Computed values

* wurtzite-type AlN with magnesium substituted on 4.17% and germanium on 4.17% of the cation sites, cell and ions relaxed to zero stress, single Al44Mg2Ge2N48 SQS cell: DFT (PBEsol) (remark: not checked against measurements) lattice parameter a 3.123 Å, c-axis lattice parameter 5.001 Å
* an extra H atom in amorphous Ta50N32O18, mean over cells: r2SCAN meta-GGA (remark: not checked against measurements; a learned potential made the glass) zero-point correction to the solution energy at the most stable site (from H2 gas) 0.08 eV, zero-point correction to the activation energy of permeation (from H2 gas) 0.08 eV, zero-point correction to the activation energy of diffusion -0.01 eV
* polar Pca2₁ Hf0.5Zr0.5O2 containing Gd on 6.25% of cation sites together with compensating O-site vacancies on 1.56% of O sites, lattice-matched to the polar phase's (111) plane under -2% biaxial strain, own minimum-energy orientation, cation disorder from a single Hf15Zr15Gd2O63 SQS: HSE06 on r2SCAN+rVV10 geometries (remark: not checked against measurements) energy above the polar Pca2_1 film -0.6 meV per formula unit
* bare Ru(0001), C atom (in C9H9O3Ru; bonded to 2 H, C and Ru) of the adsorbed product of the step Ru(dmbd)(CO)3 → C9H9O3Ru* + H* (Ru(dmbd)(CO)3 dissociates at a C-H bond of one of the diene's methyls; dmbd = 2,3-dimethylbutadiene), coverage 0.99 per nm²: r2SCAN on r2SCAN+rVV10 geometries (remark: the product may have lower forms) ground-state QTAIM charge of C -0.21 e, q_Bader(C) with the core hole (hole charge included) -1.15 e, extra electrons in the adsorbate's Bader volumes with the core hole relative to the ground state (overestimate of charge transfer) 0.67